Relaxed structures from a DFT study of interstitial F at the coincidence interface of B20 CoSi(001) with Ru(0001)

They can include metastable forms and reference structures, such as a clean host or a free molecule. Learned potentials proposed many of the starting structures, and made any amorphous part.

A periodic cell (Co60FRu60Si60), relaxed in r2SCAN with the first 35 atoms held:
181
Lattice="8.7644 4.3822 0 -4.3822 8.7644 0 -0.4454 -0.5317 22.0139" pbc="T T T"
Ru 6.152 5.039 18.235
Ru -1.704 7.624 18.247
Ru 2.967 8.652 18.239
Ru 4.85 10.353 18.237
Ru 2.068 1.656 18.336
Ru 1.381 4.234 18.259
Ru 0.808 6.862 18.334
Ru 5.459 7.745 18.303
Ru 2.334 11.246 18.254
Ru 4.05 3.344 18.369
Ru -1.215 5.095 18.37
Ru 0.221 9.456 18.442
Ru -0.606 2.473 18.492
Ru -0.081 -0.174 18.567
Ru 3.491 5.972 18.563
Si 1.518 5.778 20.31
Si -2.846 5.906 20.283
Si 5.727 5.969 20.322
Co 2.265 7.986 20.345
Si 1.44 10.272 20.301
Co 2.367 3.61 20.377
Co -2.054 3.701 20.404
Co 6.685 3.731 20.366
Co -2.191 8.228 20.38
Si 1.256 1.531 20.461
Si 0.102 3.701 20.8
Si 4.454 8.05 20.829
Si 0.047 8.065 20.764
Si 4.497 3.641 21.019
Co -0.761 5.935 21.112
Si -4.341 8.024 21.062
Co 3.595 10.253 21.07
Co -0.853 1.538 21.203
Co 3.602 5.895 21.247
Co -0.76 10.262 21.161
Co 1.809 5.436 0.409
Co -2.586 5.493 0.389
Co 6.186 5.484 0.442
Si -1.691 7.721 0.447
Co 1.812 9.831 0.385
Co 1.786 1.105 0.487
Si 2.699 3.305 0.498
Si 2.668 7.687 0.48
Si 7.05 7.733 0.49
Si 2.695 12.079 0.458
Si -0.331 5.51 1.219
Si -0.317 9.873 1.244
Si 4.051 9.884 1.22
Si -0.353 1.141 1.281
Co 0.549 3.278 1.35
Co 4.945 3.256 1.327
Si 4.06 5.504 1.296
Co -3.848 7.646 1.315
Co 0.545 7.644 1.32
Co 4.935 7.662 1.351
Co -1.656 4.211 2.596
Co 2.73 4.193 2.607
Co 7.107 4.186 2.595
Si -2.526 6.337 2.625
Si 1.851 6.328 2.639
Co -1.651 8.57 2.593
Co 2.726 8.576 2.585
Si 1.861 10.706 2.633
Si 1.855 1.957 2.662
Si 6.236 6.338 2.659
Si -3.899 8.523 3.449
Si 0.488 8.518 3.444
Co -0.393 2.002 3.517
Co 4.001 1.995 3.499
Si 0.481 4.148 3.458
Si 4.872 4.135 3.462
Co -0.387 6.378 3.494
Co 3.991 6.377 3.511
Si 4.86 8.531 3.456
Co 3.993 10.766 3.494
Co 1.797 1.079 4.766
Si -1.709 3.33 4.818
Si 2.676 3.317 4.826
Co -2.584 5.47 4.768
Co 1.803 5.463 4.779
Co 6.187 5.462 4.784
Si -1.712 7.696 4.803
Si 2.674 7.696 4.818
Co 1.808 9.84 4.766
Si 2.676 12.083 4.831
Si -0.339 5.521 5.634
Si 4.039 5.505 5.644
Si -0.327 9.882 5.619
Si 4.047 9.895 5.628
Si -0.33 1.134 5.655
Co 0.54 3.285 5.681
Co 4.906 3.257 5.685
Co 0.544 7.634 5.675
Co 4.914 7.649 5.683
Co -3.853 7.662 5.684
Co -1.652 4.208 6.937
Co -1.626 8.576 6.888
Co 2.739 8.563 6.935
Si 1.87 1.939 7.008
Co 2.724 4.18 6.958
Co 7.117 4.178 6.968
Si -2.527 6.371 7.015
Si 6.272 6.351 6.98
Si 1.852 10.697 7
Si 1.846 6.328 7.056
Si 4.809 4.062 7.823
Si 0.5 4.179 7.806
Si 0.471 8.486 7.813
Si 4.856 8.517 7.814
Si -3.915 8.552 7.83
Co 3.995 10.74 7.837
Co 3.98 1.949 7.883
Co -0.321 2.031 7.853
Co -0.412 6.393 7.859
Co 3.972 6.39 7.861
Co 6.023 5.431 8.965
Co 2.034 0.905 9.094
Co -2.614 5.465 9.094
Co 1.854 9.757 9.088
Si -1.71 3.349 9.195
Co 1.855 5.405 9.183
Si 2.77 7.682 9.345
Si 2.651 11.932 9.269
Si 2.681 3.242 9.464
Si -1.623 7.608 9.683
Co 0.651 7.511 9.946
Co -3.84 7.639 9.894
Co 4.893 3.134 10.004
Co 0.453 3.437 9.984
Si -0.526 5.456 9.952
Si 4.055 5.5 10.031
Co 4.97 7.63 9.994
Si -0.188 9.669 10.038
Si 4.006 9.889 10.055
Si 0.293 1.262 10.237
F 7.368 5.333 10.294
Ru -1.701 3.589 11.829
Ru 2.973 4.409 11.794
Ru -2.295 6.248 11.846
Ru 2.404 7.113 11.919
Ru 1.852 9.75 11.878
Ru 0.463 5.331 12.016
Ru -2.856 8.848 11.96
Ru 3.517 1.876 12.055
Ru 5.069 6.223 12.142
Ru -0.262 8.011 12.089
Ru 4.467 8.832 12.117
Ru 3.836 11.516 12.051
Ru 0.932 2.684 12.203
Ru 5.64 3.643 12.172
Ru 7.584 5.356 12.325
Ru 4.036 3.36 14.133
Ru -1.203 5.07 14.059
Ru 3.452 5.955 14.118
Ru 0.863 6.844 14.111
Ru -1.81 7.689 14.114
Ru 2.864 8.562 14.059
Ru 0.26 9.496 14.089
Ru 4.94 10.369 14.108
Ru 2.311 11.188 14.129
Ru 2.048 1.545 14.205
Ru -0.622 2.506 14.195
Ru 1.473 4.206 14.187
Ru 5.578 7.707 14.181
Ru -4.358 8.575 14.177
Ru 6.088 5.091 14.29
Ru 3.607 1.859 16.247
Ru 5.589 3.565 16.232
Ru 0.322 5.386 16.207
Ru -2.259 6.205 16.205
Ru -0.218 8.008 16.183
Ru 4.444 8.869 16.165
Ru 1.806 9.712 16.21
Ru 3.856 11.539 16.212
Ru -1.017 0.994 16.3
Ru 0.923 2.725 16.281
Ru -1.681 3.615 16.284
Ru 3.01 4.512 16.282
Ru 4.971 6.261 16.272
Ru 2.406 7.105 16.263
Ru -2.836 8.832 16.283

A periodic cell (Co60FRu60Si60), relaxed in r2SCAN with the first 35 atoms held:
181
Lattice="8.7644 4.3822 0 -4.3822 8.7644 0 -0.4454 -0.5317 22.0139" pbc="T T T"
Ru 6.152 5.039 18.235
Ru -1.704 7.624 18.247
Ru 2.967 8.652 18.239
Ru 4.85 10.353 18.237
Ru 2.068 1.656 18.336
Ru 1.381 4.234 18.259
Ru 0.808 6.862 18.334
Ru 5.459 7.745 18.303
Ru 2.334 11.246 18.254
Ru 4.05 3.344 18.369
Ru -1.215 5.095 18.37
Ru 0.221 9.456 18.442
Ru -0.606 2.473 18.492
Ru -0.081 -0.174 18.567
Ru 3.491 5.972 18.563
Si 1.518 5.778 20.31
Si -2.846 5.906 20.283
Si 5.727 5.969 20.322
Co 2.265 7.986 20.345
Si 1.44 10.272 20.301
Co 2.367 3.61 20.377
Co -2.054 3.701 20.404
Co 6.685 3.731 20.366
Co -2.191 8.228 20.38
Si 1.256 1.531 20.461
Si 0.102 3.701 20.8
Si 4.454 8.05 20.829
Si 0.047 8.065 20.764
Si 4.497 3.641 21.019
Co -0.761 5.935 21.112
Si -4.341 8.024 21.062
Co 3.595 10.253 21.07
Co -0.853 1.538 21.203
Co 3.602 5.895 21.247
Co -0.76 10.262 21.161
Co 1.803 5.428 0.412
Co -2.591 5.485 0.392
Co 6.179 5.478 0.445
Si -1.697 7.712 0.45
Co 1.805 9.822 0.388
Co 1.781 1.098 0.491
Si 2.692 3.297 0.502
Si 2.66 7.677 0.483
Si 7.043 7.725 0.494
Si 2.688 12.07 0.459
Si -0.34 5.496 1.225
Si -0.326 9.86 1.247
Si 4.042 9.869 1.223
Si -0.362 1.129 1.283
Co 4.937 3.243 1.331
Si 4.05 5.491 1.3
Co -3.854 7.632 1.317
Co 0.536 7.629 1.328
Co 0.541 3.266 1.357
Co 4.927 7.647 1.358
Co -1.669 4.191 2.609
Co 2.717 4.176 2.617
Co 7.095 4.17 2.599
Si -2.539 6.316 2.634
Co -1.664 8.554 2.6
Co 2.713 8.558 2.593
Si 1.847 10.687 2.638
Si 1.843 1.94 2.67
Si 1.836 6.308 2.651
Si 6.222 6.32 2.668
Si -3.912 8.501 3.45
Co -0.407 1.982 3.526
Co 3.988 1.976 3.51
Si 0.465 4.124 3.472
Si 4.858 4.115 3.467
Co -0.401 6.349 3.507
Co 3.977 6.354 3.526
Si 0.472 8.495 3.453
Si 4.845 8.504 3.468
Co 3.98 10.738 3.499
Co 1.776 1.057 4.78
Si -1.735 3.291 4.843
Si 2.656 3.287 4.839
Co -2.605 5.435 4.781
Co 1.785 5.433 4.798
Co 6.165 5.435 4.793
Si -1.728 7.666 4.805
Si 2.654 7.67 4.83
Co 1.79 9.815 4.775
Si 2.657 12.055 4.826
Si -0.344 9.861 5.631
Si 4.019 9.86 5.641
Si -0.356 1.104 5.653
Co 0.512 3.245 5.707
Co 4.899 3.241 5.698
Si -0.369 5.478 5.655
Si 4.024 5.472 5.661
Co -3.872 7.616 5.666
Co 0.52 7.603 5.684
Co 4.89 7.607 5.708
Co -1.641 8.534 6.887
Si 1.832 1.889 7.033
Co -1.702 4.146 6.97
Co 2.702 4.151 6.981
Co 7.098 4.166 6.953
Si -2.558 6.315 7.018
Co 2.707 8.53 6.958
Si 1.83 10.678 7.017
Si 1.823 6.307 7.053
Si 6.207 6.28 7.071
Si 0.428 4.115 7.838
Si 4.943 4.084 7.833
Si -3.923 8.441 7.782
Si 0.444 8.448 7.832
Si 4.805 8.484 7.831
Co -0.402 1.944 7.916
Co 3.97 1.912 7.885
Co -0.452 6.348 7.875
Co 3.986 6.3 7.902
Co 3.928 10.737 7.865
Si 2.917 3.562 9.135
Co -2.68 5.428 9.099
Co -2.513 9.519 9.063
Co 1.821 9.757 9.103
Si -1.845 3.257 9.244
Co 1.756 5.417 9.162
Co 6.172 5.357 9.277
Si 2.713 7.662 9.299
Si 2.663 11.98 9.549
Si -1.648 7.585 9.699
Co -3.858 7.551 9.913
Si -0.286 0.927 9.956
Co 4.854 3.108 10.009
Co 0.164 3.349 10.02
Si -0.61 5.407 9.972
Co 0.615 7.473 9.958
Co 4.867 7.638 10.027
Si -0.236 9.639 10.044
F 1.941 2.534 10.056
Si 4.001 5.524 10.121
Si 3.94 9.833 10.057
Ru -2.302 6.269 11.834
Ru -1.697 3.613 11.902
Ru 2.429 7.133 11.892
Ru -2.873 8.879 11.936
Ru 1.842 9.767 11.881
Ru 3.03 4.447 11.991
Ru 0.479 5.353 11.996
Ru 3.844 11.514 12.046
Ru 3.577 1.865 12.123
Ru 5.682 3.654 12.139
Ru 7.602 5.405 12.096
Ru 5.12 6.241 12.126
Ru -0.243 8.027 12.1
Ru 4.479 8.849 12.141
Ru 0.925 2.734 12.235
Ru -0.003 -0.145 14.115
Ru -0.635 2.489 14.145
Ru -1.192 5.083 14.058
Ru 3.463 5.97 14.114
Ru 0.869 6.846 14.117
Ru -1.811 7.706 14.089
Ru 2.869 8.572 14.068
Ru 0.276 9.496 14.115
Ru 4.945 10.389 14.114
Ru 2.314 11.202 14.124
Ru 2.05 1.554 14.207
Ru 4.076 3.369 14.157
Ru 1.479 4.228 14.181
Ru 5.578 7.713 14.186
Ru 6.133 5.099 14.258
Ru 5.61 3.576 16.225
Ru 0.327 5.392 16.209
Ru -2.254 6.214 16.197
Ru -0.217 8.009 16.188
Ru 4.448 8.874 16.167
Ru 1.816 9.718 16.214
Ru 3.862 11.555 16.198
Ru -1.016 1 16.287
Ru 3.617 1.864 16.254
Ru 0.918 2.728 16.272
Ru -1.669 3.616 16.273
Ru 3.019 4.518 16.291
Ru 4.988 6.258 16.26
Ru 2.415 7.11 16.262
Ru -2.845 8.835 16.27

A periodic cell (Co60FRu60Si60), relaxed in r2SCAN with the first 35 atoms held:
181
Lattice="8.7644 4.3822 0 -4.3822 8.7644 0 -0.4454 -0.5317 22.0139" pbc="T T T"
Ru 6.152 5.039 18.235
Ru -1.704 7.624 18.247
Ru 2.967 8.652 18.239
Ru 4.85 10.353 18.237
Ru 2.068 1.656 18.336
Ru 1.381 4.234 18.259
Ru 0.808 6.862 18.334
Ru 5.459 7.745 18.303
Ru 2.334 11.246 18.254
Ru 4.05 3.344 18.369
Ru -1.215 5.095 18.37
Ru 0.221 9.456 18.442
Ru -0.606 2.473 18.492
Ru -0.081 -0.174 18.567
Ru 3.491 5.972 18.563
Si 1.518 5.778 20.31
Si -2.846 5.906 20.283
Si 5.727 5.969 20.322
Co 2.265 7.986 20.345
Si 1.44 10.272 20.301
Co 2.367 3.61 20.377
Co -2.054 3.701 20.404
Co 6.685 3.731 20.366
Co -2.191 8.228 20.38
Si 1.256 1.531 20.461
Si 0.102 3.701 20.8
Si 4.454 8.05 20.829
Si 0.047 8.065 20.764
Si 4.497 3.641 21.019
Co -0.761 5.935 21.112
Si -4.341 8.024 21.062
Co 3.595 10.253 21.07
Co -0.853 1.538 21.203
Co 3.602 5.895 21.247
Co -0.76 10.262 21.161
Co 1.814 5.449 0.413
Co -2.579 5.507 0.393
Co 6.189 5.496 0.446
Co 1.818 9.844 0.389
Co 1.792 1.118 0.492
Si 2.705 3.32 0.504
Si -1.683 7.737 0.451
Si 2.677 7.701 0.484
Si 7.058 7.747 0.495
Si 2.701 12.094 0.463
Si -0.323 5.533 1.226
Si 4.06 9.907 1.225
Si -0.346 1.164 1.286
Co 4.95 3.281 1.335
Si 4.067 5.526 1.303
Co -3.841 7.671 1.322
Co 0.552 7.669 1.327
Si -0.309 9.899 1.251
Co 0.555 3.3 1.358
Co 4.941 7.685 1.356
Co -1.646 4.241 2.602
Co 2.739 4.223 2.617
Co 7.116 4.219 2.602
Si -2.512 6.371 2.629
Si 1.862 6.359 2.645
Co -1.64 8.605 2.599
Co 2.736 8.61 2.59
Si 1.872 10.74 2.638
Si 1.868 1.99 2.672
Si 6.245 6.37 2.666
Co -0.383 2.044 3.524
Co 4.014 2.043 3.513
Si 0.493 4.186 3.468
Si 4.886 4.178 3.474
Co -0.376 6.42 3.5
Co 4.004 6.417 3.518
Si -3.882 8.57 3.453
Si 0.501 8.566 3.451
Si 4.874 8.573 3.461
Co 4.005 10.81 3.498
Co 1.817 1.133 4.79
Si -1.698 3.372 4.834
Si 2.692 3.37 4.847
Co -2.566 5.518 4.774
Co 1.815 5.511 4.79
Co 6.2 5.51 4.803
Si -1.684 7.756 4.816
Si 2.69 7.75 4.819
Co 1.82 9.901 4.782
Si 2.689 12.134 4.838
Si -0.326 5.573 5.637
Si -0.305 9.966 5.646
Si 4.066 9.963 5.636
Si -0.321 1.192 5.658
Co 0.544 3.325 5.709
Co 4.929 3.343 5.72
Si 4.056 5.567 5.663
Co -3.83 7.726 5.678
Co 0.555 7.708 5.677
Co 4.93 7.705 5.693
Co 2.772 8.635 6.918
Co -1.6 8.653 6.93
Si 1.891 2.021 7.044
Co -1.642 4.255 6.952
Co 2.732 4.252 6.981
Co 7.115 4.276 6.985
Si -2.509 6.414 6.997
Si 1.869 6.408 7.036
Si 1.874 10.779 7.03
Si 6.248 6.416 7.05
Si 0.483 4.248 7.814
Co -0.399 6.473 7.842
Si -3.756 8.615 7.774
Si 0.517 8.565 7.805
Si 4.868 8.594 7.825
Co -0.345 2.05 7.907
Co 4.021 2.05 7.915
Si 4.845 4.221 7.89
Co 3.997 6.464 7.878
Co 4.011 10.85 7.86
Si 7.42 3.798 9.144
Co -2.564 5.528 9.076
Co 1.897 9.752 9.072
Co 1.932 1.097 9.197
Co 1.8 5.555 9.152
Co 6.159 5.59 9.2
Si -1.686 3.394 9.252
Si 2.564 3.394 9.295
Si 2.785 7.763 9.384
Si -1.601 7.729 9.514
Co 0.63 7.622 9.945
Co -3.758 7.725 9.935
Co 0.46 3.484 9.991
Si -0.503 5.55 9.966
Si 3.949 5.616 10.047
Co 4.987 7.726 10.009
Si -0.222 9.757 10.008
Si 4.115 9.936 10.04
F 2.015 11.573 10.046
Si -0.102 1.288 10.13
Co 4.552 3.399 10.064
Ru -1.673 3.553 11.83
Ru -2.303 6.24 11.813
Ru 2.974 4.399 11.916
Ru 2.394 7.082 11.912
Ru 0.446 5.297 12.046
Ru -2.873 8.836 12.009
Ru 1.828 9.643 11.989
Ru 3.526 1.854 12.063
Ru 7.561 5.281 12.095
Ru 5.107 6.194 12.069
Ru -0.266 7.98 12.096
Ru 4.455 8.811 12.134
Ru 3.889 11.425 12.093
Ru 0.946 2.642 12.158
Ru 5.583 3.61 12.244
Ru -1.211 5.037 14.046
Ru -0.011 -0.178 14.135
Ru -0.647 2.437 14.118
Ru 3.454 5.928 14.096
Ru 0.851 6.819 14.113
Ru -1.819 7.67 14.104
Ru 2.867 8.523 14.09
Ru 0.248 9.465 14.1
Ru 4.952 10.342 14.117
Ru 2.321 11.149 14.143
Ru 2.032 1.53 14.223
Ru 4.011 3.328 14.165
Ru 1.459 4.17 14.175
Ru 5.568 7.669 14.164
Ru 6.103 5.07 14.256
Ru 5.592 3.559 16.226
Ru 0.319 5.367 16.202
Ru -2.252 6.189 16.201
Ru -0.224 7.991 16.184
Ru 4.451 8.849 16.169
Ru 1.799 9.694 16.218
Ru 3.862 11.533 16.203
Ru 3.605 1.84 16.256
Ru 0.901 2.711 16.274
Ru -1.676 3.592 16.267
Ru 3.004 4.501 16.285
Ru 7.735 5.367 16.282
Ru 4.978 6.243 16.261
Ru 2.41 7.083 16.263
Ru -2.85 8.816 16.281

A periodic cell (Co60FRu60Si60), relaxed in r2SCAN with the first 35 atoms held:
181
Lattice="8.7644 4.3822 0 -4.3822 8.7644 0 -0.4454 -0.5317 22.0139" pbc="T T T"
Ru 6.152 5.039 18.235
Ru -1.704 7.624 18.247
Ru 2.967 8.652 18.239
Ru 4.85 10.353 18.237
Ru 2.068 1.656 18.336
Ru 1.381 4.234 18.259
Ru 0.808 6.862 18.334
Ru 5.459 7.745 18.303
Ru 2.334 11.246 18.254
Ru 4.05 3.344 18.369
Ru -1.215 5.095 18.37
Ru 0.221 9.456 18.442
Ru -0.606 2.473 18.492
Ru -0.081 -0.174 18.567
Ru 3.491 5.972 18.563
Si 1.518 5.778 20.31
Si -2.846 5.906 20.283
Si 5.727 5.969 20.322
Co 2.265 7.986 20.345
Si 1.44 10.272 20.301
Co 2.367 3.61 20.377
Co -2.054 3.701 20.404
Co 6.685 3.731 20.366
Co -2.191 8.228 20.38
Si 1.256 1.531 20.461
Si 0.102 3.701 20.8
Si 4.454 8.05 20.829
Si 0.047 8.065 20.764
Si 4.497 3.641 21.019
Co -0.761 5.935 21.112
Si -4.341 8.024 21.062
Co 3.595 10.253 21.07
Co -0.853 1.538 21.203
Co 3.602 5.895 21.247
Co -0.76 10.262 21.161
Co 1.806 5.438 0.411
Co -2.588 5.496 0.391
Co 6.183 5.487 0.444
Si -1.693 7.725 0.449
Co 1.808 9.834 0.387
Co 1.783 1.109 0.49
Si 2.696 3.308 0.502
Si 2.666 7.689 0.481
Si 7.048 7.736 0.493
Si 2.692 12.082 0.46
Si -0.335 5.516 1.224
Si -0.322 9.88 1.248
Si 4.049 9.89 1.223
Si -0.357 1.147 1.285
Co 4.94 3.262 1.329
Si 4.056 5.508 1.299
Co -3.851 7.653 1.318
Co 0.54 7.651 1.323
Co 0.545 3.283 1.356
Co 4.932 7.667 1.353
Co -1.661 4.218 2.6
Co 2.724 4.199 2.614
Co 7.101 4.195 2.598
Si -2.53 6.347 2.628
Si 1.844 6.333 2.642
Co -1.66 8.581 2.596
Co 2.721 8.585 2.586
Si 1.855 10.714 2.635
Si 1.849 1.965 2.672
Si 6.231 6.346 2.664
Si 0.477 8.533 3.446
Co -0.4 2.014 3.524
Co 3.992 2.009 3.511
Si 4.866 4.142 3.469
Si 0.473 4.156 3.466
Co -0.397 6.392 3.5
Co 3.987 6.385 3.514
Si -3.904 8.536 3.454
Si 4.857 8.539 3.459
Co 3.988 10.777 3.496
Co 1.788 1.093 4.787
Si -1.72 3.335 4.834
Si 2.666 3.329 4.844
Co -2.588 5.483 4.77
Co 1.79 5.473 4.784
Co 6.168 5.476 4.788
Si -1.719 7.72 4.821
Si 2.665 7.707 4.807
Co 1.795 9.854 4.766
Si 2.666 12.099 4.83
Si -0.355 5.532 5.634
Si -0.339 9.912 5.645
Si 4.053 9.912 5.629
Si -0.348 1.148 5.663
Co 0.519 3.286 5.703
Co 4.901 3.29 5.71
Si 4.033 5.524 5.655
Co -3.861 7.692 5.688
Co 0.525 7.663 5.67
Co 4.916 7.653 5.69
Co 7.09 4.222 6.94
Co -1.661 8.612 6.936
Co 2.746 8.57 6.896
Si 1.839 1.96 7.038
Co -1.668 4.218 6.954
Co 2.71 4.209 6.97
Si -2.546 6.38 7.009
Si 1.843 6.36 7.029
Si 1.877 10.711 6.975
Si 6.233 6.348 7.061
Si 0.466 4.212 7.805
Co -0.43 6.419 7.839
Si 0.46 8.51 7.792
Si 4.847 8.544 7.817
Co 4.023 10.737 7.821
Co -0.381 2.034 7.908
Co 3.968 2 7.907
Si 4.844 4.2 7.855
Co 3.981 6.417 7.864
Si -3.973 8.539 7.872
Co -2.598 5.483 9.092
Co 1.804 5.497 9.145
Co 1.868 9.638 9.057
Co 1.906 1.024 9.161
Co 6.145 5.553 9.241
Si 2.58 3.339 9.305
Si -1.708 3.351 9.26
Si 2.761 7.679 9.363
F 2.013 11.497 9.447
Si -1.632 7.685 9.505
Co 0.602 7.549 9.949
Co -3.793 7.646 9.925
Co 4.619 3.346 10.028
Co 0.468 3.475 9.988
Si -0.532 5.504 9.963
Si 3.965 5.583 10.036
Co 4.957 7.697 10.015
Si -0.238 9.709 10.024
Si 4.053 9.888 10.039
Si -0.07 1.307 10.094
Si 7.207 3.89 10.333
Ru -1.677 3.592 11.807
Ru -2.308 6.271 11.842
Ru 3.013 4.402 11.867
Ru 2.408 7.108 11.914
Ru 1.845 9.684 11.932
Ru 0.468 5.334 12.027
Ru -2.854 8.863 11.977
Ru 3.549 1.875 12.071
Ru 7.604 5.388 12.143
Ru 5.103 6.233 12.09
Ru -0.256 8.004 12.099
Ru 4.475 8.83 12.139
Ru 3.884 11.451 12.089
Ru 0.958 2.673 12.163
Ru 5.609 3.643 12.203
Ru 0.005 -0.163 14.146
Ru -1.201 5.063 14.05
Ru 3.461 5.942 14.096
Ru 0.863 6.835 14.111
Ru -1.815 7.688 14.096
Ru 2.872 8.55 14.08
Ru 0.263 9.488 14.098
Ru 4.968 10.348 14.144
Ru 2.314 11.169 14.139
Ru 2.038 1.545 14.217
Ru -0.619 2.483 14.16
Ru 4.023 3.344 14.182
Ru 1.473 4.194 14.166
Ru 5.581 7.688 14.178
Ru 6.109 5.09 14.261
Ru 5.596 3.568 16.228
Ru 0.327 5.378 16.202
Ru -2.246 6.204 16.205
Ru -0.219 8.002 16.181
Ru 4.451 8.857 16.172
Ru 1.804 9.705 16.22
Ru 3.86 11.54 16.203
Ru -1.024 0.996 16.286
Ru 3.607 1.847 16.256
Ru 0.915 2.723 16.277
Ru -1.673 3.608 16.271
Ru 3.008 4.513 16.284
Ru 4.982 6.25 16.265
Ru 2.414 7.096 16.259
Ru -2.842 8.827 16.281

A periodic cell (Co60FRu60Si60), relaxed in r2SCAN with the first 35 atoms held:
181
Lattice="8.7644 4.3822 0 -4.3822 8.7644 0 -0.4454 -0.5317 22.0139" pbc="T T T"
Ru 6.152 5.039 18.235
Ru -1.704 7.624 18.247
Ru 2.967 8.652 18.239
Ru 4.85 10.353 18.237
Ru 2.068 1.656 18.336
Ru 1.381 4.234 18.259
Ru 0.808 6.862 18.334
Ru 5.459 7.745 18.303
Ru 2.334 11.246 18.254
Ru 4.05 3.344 18.369
Ru -1.215 5.095 18.37
Ru 0.221 9.456 18.442
Ru -0.606 2.473 18.492
Ru -0.081 -0.174 18.567
Ru 3.491 5.972 18.563
Si 1.518 5.778 20.31
Si -2.846 5.906 20.283
Si 5.727 5.969 20.322
Co 2.265 7.986 20.345
Si 1.44 10.272 20.301
Co 2.367 3.61 20.377
Co -2.054 3.701 20.404
Co 6.685 3.731 20.366
Co -2.191 8.228 20.38
Si 1.256 1.531 20.461
Si 0.102 3.701 20.8
Si 4.454 8.05 20.829
Si 0.047 8.065 20.764
Si 4.497 3.641 21.019
Co -0.761 5.935 21.112
Si -4.341 8.024 21.062
Co 3.595 10.253 21.07
Co -0.853 1.538 21.203
Co 3.602 5.895 21.247
Co -0.76 10.262 21.161
Co 1.806 5.444 0.411
Co -2.588 5.502 0.392
Co 6.182 5.492 0.444
Si -1.692 7.73 0.45
Co 1.809 9.839 0.388
Co 1.784 1.113 0.49
Si 2.697 3.314 0.5
Si 2.667 7.696 0.482
Si 7.048 7.742 0.493
Si 2.692 12.087 0.46
Si -0.334 5.526 1.224
Si -0.32 9.888 1.249
Si 4.048 9.899 1.224
Si -0.356 1.156 1.283
Co 4.941 3.271 1.33
Si 4.057 5.519 1.3
Co -3.851 7.661 1.318
Co 0.541 7.661 1.324
Co 0.545 3.295 1.353
Co 4.93 7.678 1.353
Co -1.665 4.232 2.6
Co 2.724 4.215 2.61
Co 7.101 4.207 2.595
Si -2.532 6.359 2.63
Si 1.845 6.35 2.644
Co -1.657 8.592 2.597
Co 2.72 8.598 2.589
Si 1.856 10.726 2.637
Si 1.851 1.979 2.666
Si 6.229 6.361 2.66
Si -3.904 8.551 3.449
Co -0.402 2.033 3.515
Co 3.996 2.025 3.507
Si 0.473 4.177 3.461
Si 4.867 4.162 3.465
Co -0.396 6.407 3.499
Co 3.985 6.407 3.518
Si 0.484 8.549 3.45
Si 4.854 8.557 3.462
Co 3.987 10.792 3.498
Co 1.793 1.112 4.776
Si -1.727 3.354 4.833
Si 2.674 3.358 4.829
Co -2.597 5.501 4.778
Co 1.795 5.497 4.786
Co 6.168 5.499 4.784
Si -1.716 7.732 4.816
Si 2.67 7.735 4.827
Co 1.802 9.879 4.779
Si 2.662 12.118 4.828
Si -0.353 1.175 5.638
Si -0.355 5.554 5.635
Si -0.328 9.931 5.637
Si 4.034 9.939 5.647
Co 0.521 3.323 5.688
Co 4.904 3.309 5.702
Si 4.04 5.545 5.656
Co -3.867 7.695 5.679
Co 0.535 7.683 5.676
Co 4.901 7.683 5.704
Co 7.094 4.25 6.939
Co -1.635 8.615 6.921
Si 1.863 2.004 6.967
Co -1.685 4.237 6.95
Co 2.726 4.238 6.966
Si -2.554 6.393 7.013
Si 1.85 6.386 7.044
Co 2.736 8.618 6.955
Si 1.863 10.781 7.028
Si 6.203 6.353 7.065
Co -0.418 2.072 7.849
Si 0.462 4.229 7.801
Co -0.417 6.432 7.837
Si -3.945 8.554 7.796
Si 0.504 8.552 7.799
Si 4.838 8.568 7.834
Co 3.985 1.995 7.887
Si 4.872 4.15 7.871
Co 3.99 6.407 7.888
Co 3.962 10.836 7.887
Co 1.799 1.073 8.977
Co -2.623 5.507 9.097
Co 1.906 9.858 9.11
Si -1.741 3.345 9.248
Si 2.618 3.403 9.221
Co 1.805 5.508 9.158
Co 6.169 5.413 9.254
Si -1.641 7.745 9.337
Si 2.754 7.747 9.352
Si 2.653 12.052 9.816
Si -0.342 1.135 9.899
Co 0.609 7.59 9.922
Co -3.783 7.712 9.94
Co 4.754 3.198 9.993
Co 0.41 3.443 9.966
Si -0.552 5.534 9.967
Si 3.991 5.546 10.039
Co 4.946 7.677 10.008
Si -0.101 9.72 10.002
Si 4.044 9.924 10.063
F 2.05 1.486 10.9
Ru -1.655 3.555 11.816
Ru 3.007 4.383 11.835
Ru -2.294 6.245 11.846
Ru 2.423 7.089 11.89
Ru 1.849 9.687 11.897
Ru 0.467 5.31 12.02
Ru 3.719 1.882 12.128
Ru 5.68 3.622 12.144
Ru 7.625 5.339 12.082
Ru 5.106 6.213 12.088
Ru -0.277 8.005 12.089
Ru -2.936 8.686 12.133
Ru 4.477 8.809 12.129
Ru 3.85 11.477 12.057
Ru 0.864 2.759 12.203
Ru -0.65 2.454 14.141
Ru -1.199 5.043 14.052
Ru 3.46 5.934 14.095
Ru 0.864 6.827 14.104
Ru -1.793 7.658 14.125
Ru 2.875 8.539 14.067
Ru 0.291 9.457 14.117
Ru 4.957 10.341 14.125
Ru 2.308 11.165 14.135
Ru -0.029 -0.172 14.162
Ru 2.05 1.548 14.202
Ru 4.071 3.355 14.16
Ru 1.477 4.193 14.186
Ru 6.128 5.078 14.246
Ru 5.571 7.68 14.17
Ru 5.606 3.569 16.224
Ru 0.328 5.375 16.203
Ru -2.249 6.19 16.206
Ru -0.21 7.992 16.199
Ru 4.451 8.852 16.171
Ru 1.814 9.7 16.217
Ru 3.859 11.529 16.2
Ru 3.623 1.848 16.251
Ru 0.911 2.718 16.27
Ru -1.672 3.598 16.268
Ru 3.014 4.506 16.288
Ru 7.738 5.374 16.298
Ru 4.987 6.243 16.256
Ru 2.414 7.092 16.259
Ru -2.846 8.824 16.279
